Computed values

monoclinic Cu2PbGeS2Se2 (C2) by DFT-LDA (remark: doubtful: it includes the strain energy of another functional's geometry) => formation enthalpy -0.29 eV atom⁻¹
MgZn3Se3Te (R3m) by GGA-PBEsol => formation enthalpy -0.71 eV atom⁻¹
HfNi4Hg (F-43m) by HSE => formation enthalpy -0.26 eV atom⁻¹
orthorhombic Ga5Al3PSb7 (Pmm2) by r²SCAN => formation enthalpy -0.26 eV atom⁻¹
tetragonal MgInSnSb (P4mm) by HSE (remark: doubtful: it includes the strain energy of another functional's geometry) => formation enthalpy -0.01 eV atom⁻¹
tetragonal Nb5MoCo4 (P4/mmm) by GGA-PBEsol => formation enthalpy -0.03 eV atom⁻¹
trigonal BiHBrI (P3m1) by DFT-LDA (remark: doubtful: it includes the strain energy of another functional's geometry) => formation enthalpy -0.49 eV atom⁻¹
monoclinic K5BiO5 (C2/m) by MACE-MPA-0 (machine-learned potential) => formation enthalpy -1.32 eV atom⁻¹
tetragonal Pb2NbO4 (I4/mmm) by MACE-MPA-0 (machine-learned potential) => formation enthalpy -1.79 eV atom⁻¹
NaCrS2 (P-3m1) by r²SCAN => formation enthalpy -1.28 eV atom⁻¹
Nb6CuP2 (P-62m) by PET-MAD-S 1.6 (machine-learned potential) => formation enthalpy -0.53 eV atom⁻¹
monoclinic Co2Pt2Cu3 (C2/m) by GGA-PBEsol => formation enthalpy 0.02 eV atom⁻¹
trigonal GaAl5P5Sb (P3m1) by r²SCAN => formation enthalpy -0.58 eV atom⁻¹
monoclinic TaTi2W3Al2 (C2) by optB88-vdW => formation enthalpy -0.13 eV atom⁻¹
VNi3Se4 (P-42m) by HSE => formation enthalpy -0.35 eV atom⁻¹
orthorhombic MgInF5 (Immm) by AM05 => formation enthalpy -2.94 eV atom⁻¹
wolframite-type MgMoO4 by GGA-PBEsol => formation enthalpy -2.39 eV atom⁻¹ [experiment: MgMoO4 (C2/m): formation enthalpy -329.9 kcal/mol (298 K)]
trigonal Li2SiF6 (P321) by r²SCAN => formation enthalpy -3.38 eV atom⁻¹ [experiment: formation enthalpy -3.317 eV/atom (298.15 K)]
trigonal VTiMoS6 (P3m1) by HSE06+D3(BJ) => formation enthalpy -1.20 eV atom⁻¹
ZrTa5C4 (P3m1) by r²SCAN => formation enthalpy -0.50 eV atom⁻¹
TaMo2Te6 (P-6m2) by r²SCAN (remark: doubtful: it includes the strain energy of another functional's geometry) => formation enthalpy -0.34 eV atom⁻¹
trigonal CoAuAg4Sn6 (P-3m1) by HSE (remark: doubtful: it includes the strain energy of another functional's geometry) => formation enthalpy 0.09 eV atom⁻¹
MoSiC2 (R3m) by SevenNet-0 (machine-learned potential) => formation enthalpy 0.08 eV atom⁻¹
tetragonal ordered PbS0.2Se0.8 (I4/m) by PET-OMat-S (machine-learned potential) => formation enthalpy -0.56 eV atom⁻¹